r2SCAN predicts that a Zn atom (bonded to 3 O and 1 H; to 3 O without the defect; 1.69 Å from the defect) at interstitial H (charge -1; as H on metal; nearest metals Zn at 1.7 Å, Zn at 1.7 Å, Zn at 2.4 Å, Zn at 3.1 Å and In at 3.1 Å) in amorphous oxide with a metal composition of In:Ga:Zn = 1:3:2 (remark: not checked against measurements; a learned potential made the glass; usually not the lowest form at this charge; without the cell's charged background, about 0.2 eV higher per unit of positive charge; with the core hole its sign may differ) has an initial-state Zn 1s binding-energy shift (relative to its element's mean in the defect-free film) of 0.41 eV and an initial-state Zn 1s binding-energy shift (relative to the same atom without the defect) of -0.25 eV.

r2SCAN gives a Zn atom (bonded to 4 O; 3.47 Å from the defect) at an O vacancy (charge 0; the missing O was bonded to 1 In, 2 Ga and 1 Zn; nearest metals Ga at 1.6 Å, Ga at 1.7 Å, Zn at 1.8 Å, In at 2.8 Å and Ga at 3.2 Å) in amorphous oxide with a metal composition of In:Ga:Zn = 1:3:6 (remark: not checked against measurements; a learned potential made the glass; with the core hole its sign may differ) an initial-state Zn 1s binding-energy shift (relative to its element's mean in the defect-free film) of -0.23 eV and an initial-state Zn 1s binding-energy shift (relative to the same atom without the defect) of -0.03 eV.